DFT results

Calculations on Mg5CoNi2O8 (#123) with hybrid DFT (HSE06) (remark: not the ground state) yield a net magnetization of 0.44 μB/atom.
Calculations on FeMnS3 (#11) with DFT (LDA) yield a net magnetization of 0.59 μB/atom.
With DFT (LDA), we obtain for Mn2RuAuSb2 (P-4m2) (+1% uniaxial strain along [110]) a net magnetization of 1.17 μB/atom.
Calculations on Fe2Pt3Ni2 (#8) (-3% (010) biaxial strain, out-of-plane dimension fixed) with DFT (r2SCAN) yield a net magnetization of 1.19 μB/atom.
With DFT (PBEsol), we obtain for Co6CuAg (#25) (under an applied pressure of 5 GPa) a net magnetization of 1.24 μB/atom.
With DFT (PBEsol), we obtain for FeNi2Te4 (C2/m) a net magnetization of 0.05 μB/atom.
With optPBE-vdW, we obtain for Ti4Co3 (#148) a net magnetization of 0.17 μB/atom.
With DFT (PBEsol), we obtain for Ca4Mn3Zn (#25) (under an applied pressure of 4.5 GPa) a net magnetization of 1.23 μB/atom.
With DFT (PBEsol), we obtain for VAu3 (#221) (++−− spin pattern) a net magnetization of 0.00 μB/atom.
With vdW-DF2, we obtain for wolframite-type NiWO4 (ε_biax = +2% in the (010) plane) a net magnetization of 0.33 μB/atom.
Calculations on TiAl3-type VPd3 with AM05 yield a net magnetization of 0.04 μB/atom.
Calculations on AlB2-type CrB2 (#191) with LDA+SOC (remark: doubtful: the run may have ended in a false, metastable or unconverged electronic or spin state) yield a net magnetization of 0.00 μB/atom.